First-principles data

## am-HfO₂ with a surface OH concentration of 6.7 per nm², C atom (in CHF2; bonded to H and 2 F, and to O of the surface) of reacted CF2 (turned into CHF2 (with H from the slab, on Hf and O)), surface concentration Γ = 0.84 nm⁻²
r²SCAN ΔSCF on r²SCAN+rVV10 geometries results
remark: not checked against measurements; one small patch, and a learned potential made the glass; other products may be lower
C 1s chemical shift referenced to the carbon atom bonded to 2 F in the free CF₂ molecule: -3.13 eV
initial-state component of the C 1s binding energy shift with respect to C coordinated by 2 F atoms in gaseous CF₂: -0.71 eV
screening contribution to the C 1s binding energy shift with respect to C bound to 2 F atoms in gaseous CF₂: -2.42 eV

## α-cristobalite SiO₂(101) surface with 4.9 single silanol groups per nm², C atom (in C6H17HfN2S; bonded to 3 H and N; one of 2 alike) of the adsorbed product of the step O-Hf(NEtMe)3* + H2S → O-Hf(NEtMe)2(SH)* + HNEtMe (earlier: Hf(NEtMe)4 binds at O-H and loses NEtMe as HNEtMe), surface concentration Γ = 0.61 nm⁻²
HSE06 ΔSCF on r²SCAN+rVV10 geometries results
remark: not checked against measurements; the product may have lower forms
C 1s CLS referenced to C bonded to 3 H and N in free Hf(NMeEt)4, average of 4 like atoms: -0.20 eV